First-principles data

crystal, symmetry, system, functional, remark, result
the gas-phase oxidative addition Rh(MeCp) + H2O → RhH(MeCp)(OH), -, -, transition-state theory with Eckart tunneling on ωB97M-V//ωB97X-D3(BJ), "this method missed its lab check on rates; needs a change of spin, so may be far slower; may be far slower at low pressure", "log10 of the reaction probability per collision (100 °C, singlet path, high-pressure limit) -9.3; log10 of the reaction probability per collision (200 °C, singlet path, high-pressure limit) -8.4; log10 of the reaction probability per collision (300 °C, singlet path, high-pressure limit) -7.8; log10 of the reaction probability per collision (400 °C, singlet path, high-pressure limit) -7.3"
SiC, P6_3mc, "O substituting for Si at the (0001) stacking fault, (4,1) in Zhdanov notation,, 4H polytype, Zhdanov numbers counted towards the Si face, charge 0, relative to its hexagonal site in the bulk", PBEsol on rescaled r2SCAN geometries (VASP), not checked against measurements, "site energy (0.3 Å from the fault's middle towards the cation face, in cubic stacking) 0.006 eV; site energy (2.2 Å from the fault's middle towards the anion face, in cubic stacking) 0.012 eV; site energy (2.8 Å from the fault's middle towards the cation face, in hexagonal stacking) -0.012 eV"
Mo3Al, Pm-3n, "interstitial molybdenum (Mo_i), in an open site, not as a dumbbell, lowest such form found", PBEsol + dilute-defect thermodynamics with r2SCAN vibrations, not checked against measurements, log10 of the equilibrium concentration per lattice site at 400 °C (stoichiometric crystal) -51.5; log10 of the equilibrium concentration per lattice site at 400 °C (0.2 at.% excess Al) -53.2; log10 of the equilibrium concentration per lattice site at 400 °C (0.2 at.% excess Mo) -49.9
aqueous-phase Si–N bond breaking by HF in silicon nitride modeled by the Si(OH)F2-NHSiH3 cluster, -, "3 further explicit waters, etchant at 1 mol/L, associative path", ωB97M-V/C-PCM//B3LYP-D4, "this method missed its lab check; no saddle was found, so a constrained structure stands in for it", "Gibbs energy of the third transition state relative to the separated reactants (Si-N breaks, 25 °C) -2.1 kJ/mol"